First-principles data

r2SCAN+rVV10 gives a gain peak (mostly the antisymmetric deformation of CH3 bonded to C; the higher in wavenumber of 2 such) in the infrared difference spectrum (after less before, reacting groups only, field normal to the surface, 20 cm-1 line width) of the step Si-H* + Hf(NEt2)4 → Si-Hf(NEt2)3* + HNEt2 on Si(100)-(2×1)-H phase with all dimers doubly occupied as H–Si–Si–H (1.2 nm² cell) (remark: not checked against measurements; the product may have lower forms) an IR intensity gain per cell, expressed as a single line of equal peak height of 9.1 km/mol.

r2SCAN+rVV10 predicts that a gain peak (mostly the O-H stretch of hydrogen-bonded OH bonded to Si) in the infrared difference spectrum (after less before, reacting groups only, field normal to the surface, 20 cm-1 line width) of the step Hf-O-H* + TiCl4 → Hf-O-TiCl3* + HCl (earlier: HfCl4 binds at O-H and loses Cl as HCl, then H2O replaces the grafted group's Cl with OH, releasing HCl (three times)) on α-cristobalite SiO₂(101) surface with 4.9 single silanol groups per nm² (1.6 nm² cell) (remark: not checked against measurements; the product may have lower forms) has an IR intensity gain per cell, expressed as a single line of equal peak height of 140 km/mol.